Within GGA-PBEsol, HfZr4NbN6 (Cm) (+3% biaxial strain in the (001) plane) is found to have a density of states within about 0.4 eV of the Fermi level of 0.364 states/eV per atom, an energy relative to the unstrained cell of 35.56 meV/atom and a mean in-plane stress, positive in tension of 15.80 GPa.
Al1 Mg1 (Fd3̄m) was studied in MS2, where its density of states within about 0.4 eV of the Fermi level equals 0.424 states/eV per atom.
Within rev-vdW-DF2, Pt1 Se10 Sn4 (P3̄m1) (under uniaxial strain of +1% in the [112̄0] direction) is found to have a density of states within about 0.4 eV of the Fermi level of 0.170 states/eV per atom, an energy relative to the unstrained cell of 0.655 meV/atom and a uniaxial stress, positive in tension of 0.817 GPa.
Within PBE+D3, Ba3Au2 (R-3) (+1% biaxial strain in the (0001) plane) is found to have a density of states within about 0.4 eV of the Fermi level of 0.789 states/eV per atom.
Within DFT-LDA, Ba1 Pb3 (R3̄m) is found to have a density of states within about 0.4 eV of the Fermi level of 0.476 states/eV per atom.
W6ZnSiSe6 (P-6) (at 6 GPa) was studied in GGA-PBE, where its density of states within about 0.4 eV of the Fermi level equals 0.298 states/eV per atom.
Ba1 O9 Ru3 Sr2 (P4/mmm) was studied in optB88-vdW, where its density of states within about 0.4 eV of the Fermi level equals 0.621 states/eV per atom, its spin polarisation near the Fermi level equals -1.48 % and its largest spin moment on one atom equals 1.233 μB.
Within GGA-PBE, ordered W₀.₅Mo₀.₅N (P6̄m2) is found to have a density of states within about 0.4 eV of the Fermi level of 0.385 states/eV per atom and an energy relative to the P3m1 order with 12% unlike pairs of 0.332 meV/atom.
Cu5ZnO6 (Amm2) was studied in RPBE+D3, where its density of states within about 0.4 eV of the Fermi level equals 0.535 states/eV per atom.
Within GGA-PBE, Co4 Hf3 Ni2 Si6 (F222) ((001)-plane biaxial strain: +1%, cell clamped out of plane) is found to have a density of states within about 0.4 eV of the Fermi level of 0.642 states/eV per atom.
Within r²SCAN, Ga3N2P (P63mc) (at 6 GPa) is found to have a density of states within about 0.4 eV of the Fermi level of 0.048 states/eV per atom.
Within r2SCAN+rVV10, Ta5AlC6 (Pmmm) is found to have a density of states within about 0.4 eV of the Fermi level of 0.261 states/eV per atom.
Re2SSe3 (P-6m2) was studied in DFT-LDA, where its density of states within about 0.4 eV of the Fermi level equals 0.678 states/eV per atom.
Within GGA-PBEsol, Nb3 O8 V1 (Cmmm) (under uniaxial strain of -1.2% in the [001] direction) is found to have a density of states within about 0.4 eV of the Fermi level of 0.456 states/eV per atom, a spin polarisation near the Fermi level of 27.54 %, a largest spin moment on one atom of 1.783 μB, an energy relative to the unstrained cell of 1.387 meV/atom and a uniaxial stress, positive in tension of -2.660 GPa.
Ge1 Si3 Ta1 Ti1 (C222) ((010)-plane biaxial strain: -4.5%, cell clamped out of plane) was studied in GGA-PBEsol, where its density of states within about 0.4 eV of the Fermi level equals 0.269 states/eV per atom, its energy relative to the unstrained cell equals 104.0 meV/atom and its mean in-plane stress, positive in tension equals -28.61 GPa.
ordered Ta₀.₅Nb₀.₅Al₂ (P2) (lattice parameters set to TaNbSi₄ values) was studied in SCAN, where its density of states within about 0.4 eV of the Fermi level equals 0.667 states/eV per atom.
cubic perovskite strontium ferrate(IV) (without spin polarization) was studied in revTPSS (remark: doubtful), where its density of states within about 0.4 eV of the Fermi level equals 1.151 states/eV per atom.
Al1 As2 B1 (Amm2) was studied in PBE+D3(BJ), where its density of states within about 0.4 eV of the Fermi level equals 0.114 states/eV per atom.
Within AM05, Ge3 Si5 Sn4 (Cm) (ε_biax = +2% in the (010) plane) is found to have a density of states within about 0.4 eV of the Fermi level of 0.076 states/eV per atom, an energy relative to the unstrained cell of 8.156 meV/atom and a mean in-plane stress, positive in tension of 2.271 GPa.
Within GGA-PBEsol, C5 W6 (C2/m) is found to have a density of states within about 0.4 eV of the Fermi level of 0.338 states/eV per atom.
Within r²SCAN, B6 Mo5 (Cmmm) (ε_biax = +3% in the (001) plane) (remark: doubtful: the average over energy may be far from the value at the Fermi level itself, and can even change the other way) is found to have a density of states within about 0.4 eV of the Fermi level of 0.385 states/eV per atom.
Within WC, Ta5Pt3Si8 (Pm) (+0.75% biaxial strain in the (001) plane) is found to have a density of states within about 0.4 eV of the Fermi level of 0.408 states/eV per atom.
Within PW91, Co9 Nb1 Ta2 (R3m) is found to have a density of states within about 0.4 eV of the Fermi level of 1.031 states/eV per atom.
Within vdW-DF-cx, HfZr3Si8 (C222) is found to have a density of states within about 0.4 eV of the Fermi level of 0.341 states/eV per atom.